1. Ba<sub>2</sub>PdAuAl<sub>4</sub> (Amm2): DFT (r2SCAN) Ba 5p electron count per atom (filled states) 6.0, normalized first moment of the occupied Ba 5p projected density of states about E<sub>F</sub> -13.91 eV, Pd 4d electron count per atom (filled states) 9.4, normalized first moment of the occupied Pd 4d projected density of states about E<sub>F</sub> -3.79 eV, Au 5d electron count per atom (filled states) 9.6, normalized first moment of the occupied Au 5d projected density of states about E<sub>F</sub> -5.69 eV
2. Au<sub>2</sub>MnAl (P4/mmm): DFT (r2SCAN) V<sub>zz</sub> at the Mn nucleus -1.75 ×10²¹ V/m², η<sub>Q</sub>(Mn) 0.00, magnitude of the Mn quadrupole coupling constant 14.0 MHz, maximum manganese nuclear quadrupole resonance (NQR) frequency 4.20 MHz, V<sub>zz</sub> at the Al nucleus 1.11 ×10²¹ V/m², η<sub>Q</sub>(Al) 0.00
3. La<sub>2</sub>U<sub>2</sub>Se<sub>9</sub> (Pmma): r²SCAN+rVV10 net spin moment 0.32 μB/atom
4. RbSrNbS<sub>4</sub> (P2<sub>1</sub>/m): r²SCAN+rVV10 shifted to the HSE06 gap E<sub>onset</sub> (direct absorption, α = 1/μm) 3.37 eV, computed onset–gap separation (E<sub>onset</sub> − E<sub>gap</sub>) 0.32 eV, E<sub>onset</sub> (direct absorption, α = 10/μm) 3.50 eV, direct-transition absorption coefficient α(589 nm) 0.00 per μm, ideal solar conversion efficiency of a 0.5 micron thick PV cell without phonon-assisted absorption 1.9 %
5. ScMgHf<sub>2</sub> (P4mm): DFT (r2SCAN) (remark: metallic, and in good metals electrons carry most of the heat) ratio of bulk modulus to shear modulus 1.71, longitudinal sound velocity 4.04 km s⁻¹, shear wave velocity 2.32 km s⁻¹, average speed of sound 2.58 km s⁻¹, Debye temperature (Θ<sub>D</sub>) 270 K, lower limit of lattice thermal conductivity 0.60 W/m-K
6. Ba<sub>2</sub>Au<sub>6</sub>ZnAl (R-3m): DFT (r2SCAN) C<sub>11</sub> 105 GPa, C<sub>12</sub> 56.1 GPa, C<sub>13</sub> 53.8 GPa, C<sub>33</sub> 86.8 GPa, C<sub>44</sub> 16.9 GPa, C<sub>14</sub> -10.3 GPa
7. Ti<sub>2</sub>NbMo<sub>3</sub> (Cmmm): DFT (r2SCAN) volume 16.0 A^3/atom
8. C₄H₆CdClN₂O₄P (P-1): r²SCAN+rVV10 shortest O–H bond length 0.98 angstrom, shortest C–H bond length 1.08 angstrom, shortest C–N bond length 1.33 angstrom, shortest P–O bond length 1.51 angstrom, shortest Cd–O bond length 2.29 angstrom, shortest H–Cl bond length 2.59 angstrom
9. ScHfRu (Amm2): DFT (r2SCAN) C<sub>44</sub> 69.8 GPa, C<sub>55</sub> 74.8 GPa, C<sub>66</sub> 57.6 GPa
10. AuS3O9F3 (P21/c): r²SCAN+rVV10 E_above_hull 0.0 meV/atom, cohesive energy of the solid 3.88 eV/atom, crystal density 3.61 g/cc, spin-orbit-corrected formation energy per atom -1.300 eV/atom
11. Rb3ScPu2Te6 (C2/m): r²SCAN+rVV10 electron effective mass along the a axis 7.2 m_e
12. Cs2Rb5O2Br3 (I4/mmm): r²SCAN+rVV10 electron density-of-states effective mass 0.39 m_e, effective density of states in the conduction band at 300 K 6e+18 cm^-3, spacing of the two lowest CBs 0.66 eV, hole mass 1.6 m_e, m*<sub>DOS</sub>,h 5.0 m_e, valence band effective density of states N<sub>v</sub> at 300 K 2.8e+20 cm^-3
13. C<sub>2</sub>H<sub>8</sub>N<sub>2</sub> (P2<sub>1</sub>/c): hybrid DFT (HSE06) computed lowest direct bandgap 6.27 eV, computed band gap with SOC 6.01 eV
14. CuNiCr<sub>2</sub>O<sub>8</sub> (C2/m): r²SCAN+U average spin moment m<sub>s</sub> per Cu site including the moments it induces 1 μ_B, average spin moment m<sub>s</sub> per Ni site including the moments it induces 2 μ_B
15. CaNi (Cmcm): DFT (r2SCAN) L* 76, CIE a* 1, CIELAB b* -2, CIELAB chroma C* 3
16. Sr<sub>2</sub>InTaO<sub>6</sub> (I4/m): r²SCAN shifted to the HSE06 gap RI at 589 nm (polarization ⊥ c) 2.00, refractive index n in the crystallographic c direction at λ = 589 nm 2.01